With DFT-LDA, we obtain for a (100)-oriented surface of Co1 P1 S1 (space group Pca21, orthorhombic) (t_film = 10.7 Å) an ionization energy of 5.18 eV.
Calculations on a (010)-oriented surface of Al2 Ge1 Mg1 O6 (space group C2/c, monoclinic) (t_film = 10.2 Å) with HSE06 hybrid DFT yield an ionization energy of 7.03 eV.
With LDA+SOC, we obtain for an ultrathin sheet of Hf3 S3 Se2 Te1 (space group R3, rhombohedral) (1L) an ionization energy of 5.38 eV.
Calculations on an ultrathin sheet of Bi1 F1 S1 (space group Pnma, orthorhombic) (2-layer stack) with HSE06+D3(BJ) yield an ionization energy of 6.62 eV.
With GAM, we obtain for a (010) surface slab of Cd1 Mg1 Te3 Zn1 (thickness ≈ 9 Å, indices referred to the ordered cell) an ionization energy of 5.35 eV.
With HSE06 hybrid DFT, we obtain for an ultrathin sheet of gamma-PdCl2 (4-layer stack) an ionization energy of 7.59 eV.
Calculations on a (100)-oriented surface of I4 Ra1 (space group P-1, triclinic) (t_film = 11.6 Å) with HSE06 hybrid DFT yield an ionization energy of 6.40 eV.
With HISS, we obtain for neutral antisite zirconium on the titanium sublattice in a sheet of ordered Zr0.25Ti0.75Se2 (supercell of 36 atoms) an ionization energy of 5.95 eV.
With HISS, we obtain for a (010)-oriented surface of Ag1 Ga1 S3 Zn1 (space group Cm, monoclinic) (t_film = 7.6 Å) an ionization energy of 7.03 eV.
With HSE06 hybrid DFT, we obtain for the (101) surface of Sr2SbBr (space group I41/amd) (11.6 Å film) an ionization energy of 3.33 eV.
With GGA-PBEsol, we obtain for the (001) surface of BiF2Cl (space group Cmcm) (14.3 Å film) an ionization energy of 7.90 eV.
Calculations on a (100)-oriented surface of Cu1 S1 Sc1 Se1 (space group C2/m, monoclinic) (t_film = 12.4 Å) with HSE06 hybrid DFT yield an ionization energy of 5.20 eV.
Calculations on the (101) surface of LiYF4 (space group I41/a) (9.3 Å film) with GGA-PBEsol (remark: doubtful: the cell's symmetry or starting geometry may have kept it from a lower structure) yield an ionization energy of 8.10 eV.
With r2SCAN meta-GGA, we obtain for the (010) surface of Pb5S4Te (space group Immm) (12.1 Å film) an ionization energy of 4.54 eV.
With GGA-PBEsol, we obtain for a (100)-oriented surface of F6 La1 Na1 Rb2 (space group I4/m, tetragonal) (t_film = 9.5 Å) an ionization energy of 6.38 eV.
With SOGGA, we obtain for a (100)-oriented surface of F6 Mg1 Ra2 (space group I4/mmm, tetragonal) (t_film = 8.2 Å) an ionization energy of 7.04 eV.
Calculations on an ultrathin sheet of Hf1 S4 Se2 Sn2 (space group C2/m, monoclinic) (3-layer stack) with HSE06+D3(BJ) yield an ionization energy of 6.63 eV.
Calculations on the (11-20) surface of CdZn4SeTe4 (space group R3m) (4.3 Å film) with GGA-PBEsol yield an ionization energy of 5.46 eV.
Calculations on a (100)-oriented surface of Cs2 H4 Pt1 (space group P42/mnm, tetragonal) (t_film = 9.1 Å) with r2SCAN meta-GGA yield an ionization energy of 4.39 eV.
Calculations on a sheet of Sb3AsS6 (space group P21/m) (1 layer) with HSE06+D3(BJ) yield an ionization energy of 5.92 eV.
Calculations on a (11-20)-oriented surface of Ba2 H1 N1 (space group P-3m1, trigonal) (t_film = 9.6 Å) with r2SCAN meta-GGA yield an ionization energy of 1.84 eV.
Calculations on a (010)-oriented surface of ordered Sn0.5Ge0.5Se0.5Te0.5 (space group Cc, monoclinic) (t_film = 4.2 Å) with DFT-LDA yield an ionization energy of 4.86 eV.
With GGA-PBEsol, we obtain for the (11-20) surface of Ca2NCl (space group P63/mmc) (5.4 Å film) an ionization energy of 2.96 eV.
With GGA-PBEsol, we obtain for a (11-20)-oriented surface of ordered Rb0.5K2.5P (space group P3m1, trigonal) (t_film = 5.7 Å) an ionization energy of 1.93 eV.
With r2SCAN meta-GGA, we obtain for an ultrathin sheet of S2 Se3 Te1 Zr3 an ionization energy of 5.47 eV.
With r²SCAN+D3(BJ), we obtain for a sheet of Sb4Se3Te3 (remark: doubtful) an ionization energy of 5.33 eV.
Calculations on a (010)-oriented surface of baddeleyite-type ScOF (t_film = 10.2 Å) with DFT-LDA yield an ionization energy of 4.11 eV.
Calculations on the (100) surface of Mg5Se4Te (space group I-4m2) (8.6 Å film) with GGA-PBEsol yield an ionization energy of 5.59 eV.
With r2SCAN meta-GGA, we obtain for neutral antisite molybdenum on the selenium sublattice (site 3 of 4) in a sheet of ordered W0.25Mo0.75SeTe (supercell of 72 atoms) (remark: doubtful) an ionization energy of 4.85 eV.
Calculations on the (010) surface of Cd4HgS4Se (space group Imm2) (6.3 Å film) with r2SCAN meta-GGA yield an ionization energy of 5.77 eV.
Calculations on a (010)-oriented surface of As1 Ba1 Ca1 Cd1 P1 (space group Cmc21, orthorhombic) (t_film = 8.6 Å) with GGA-PBEsol yield an ionization energy of 2.39 eV.
Calculations on a (010)-oriented surface of Ba1 I4 (space group P-1, triclinic) (t_film = 15.7 Å) with r2SCAN meta-GGA yield an ionization energy of 6.09 eV.